With derived from diffusion Monte Carlo on cohesion (with LDA's fixed nodes) and from the RPA on formation and cohesion (on r2SCAN's orbitals), we obtain for BaP3 (No. 12) a RPA underbinding in the cohesive energy of 0.02 eV/atom.